Simulation summary

| Formula | Symmetry | Case | Theory | Remark | Result |
|---|---|---|---|---|---|
| LiBiCl<sub>6</sub> (lithium bismuth chloride) | R-3, #148 | - | GGA-PBEsol | - | crystal density 3.625 g cm⁻³; mean nearest-neighbour distance 2.518 Å; lattice constant a 6.301 Å; unit-cell parameter c 17.13 Å; average distance from the Cl site to its 2 nearest neighbors 2.534 Å |
| AgScV2O6 | P4/mmm | - | PET-OMat-S (machine-learned potential) | - | Hill shear modulus 63.74 GPa; polycrystalline Young's modulus (Hill) 171.1 GPa; elastic stiffness c11 261.6 GPa; elastic stiffness c12 121.5 GPa; elastic stiffness c13 125.0 GPa; elastic stiffness c33 379.0 GPa |
| TiSTe | - | two-dimensional structure, +1.5% uniaxial strain in its plane, at right angles to a shortest lattice vector | PET-OMat-S (machine-learned potential) | - | strain energy per atom 1.314 meV atom⁻¹; σ<sub>2D</sub> (uniaxial, tensile positive) 0.767 N/m |
| InAuSb<sub>2</sub> (indium gold antimonide) | C2/m, #12 | - | AM05 | - | ΔE<sub>f</sub> 0.0 eV per atom |
| Ca3NSb | Pm-3m | on the lattice of Ca3NBi | GLLB-SC | - | electron effective mass m* 0.26 m₀ |
| TiWO<sub>5</sub> (titanium tungsten oxide) | I4mm, #107 | - | r²SCAN | - | calculated E<sub>g</sub>^dir 1.081 eV |
| CoFe<sub>2</sub>O<sub>4</sub> (cobalt iron oxide) | Fd-3m, #227 | +1.5% biaxial strain in the (001) plane | rigid-ion Morse (force field) | - | volume 10 Å3/atom |
| PbAl<sub>2</sub>ZrO<sub>6</sub> (lead aluminum zirconium oxide) | P4/mmm, #123 | - | r²SCAN | doubtful | harmonic mean of the directional hole effective masses 0.480 m₀ |